| formula | symmetry | case | functional | remark | result |
|---|---|---|---|---|---|
| Cs2IrOCl5 | No. 63 | N atom occupying an O lattice site (NO), 1 of 4 replaced | HSE06 | - | theoretical energy gap between occupied and unoccupied states 1.981 eV; total spin moment m_s of the cell 7 μ_B; largest local magnetic moment (spin contribution) 0.870 μ_B |
| HgZn3S3Te | R3m | neutral Zn vacancy (site 2 of 3), 32-atom cell | PBEsol | - | theoretical energy gap between occupied and unoccupied states 0.000 eV |
| Ga4PAs3 | Pm | neutral As interstitial, 32-atom cell | HSE06 | - | theoretical energy gap between occupied and unoccupied states 0.000 eV |
| C40 CrSi2 | No. 180 | Te atom occupying a Si lattice site (TeSi), 1 of 18 replaced | LDA | - | theoretical energy gap between occupied and unoccupied states 0.000 eV |
| Cd3STe2 | No. 1 | - | SG4 | - | theoretical energy gap between occupied and unoccupied states 0.168 eV |
| Ga5Al3TeSe7 | No. 156 | Br atom occupying a Se lattice site (BrSe) (site 3 of 7), 1 of 21 replaced | HSE12s | - | theoretical energy gap between occupied and unoccupied states 0.000 eV; largest local magnetic moment (spin contribution) 0.040 μ_B |
| alpha-Mg2C3 | - | Fe atom occupying a Mg lattice site (FeMg), 1 of 16 replaced | PBEsol | - | theoretical energy gap between occupied and unoccupied states 0.075 eV |
| ZrTe5 | No. 63 | Pd atom occupying a Zr lattice site (PdZr), 1 of 6 replaced | HSE06+SOC | doubtful | theoretical energy gap between occupied and unoccupied states 0.156 eV |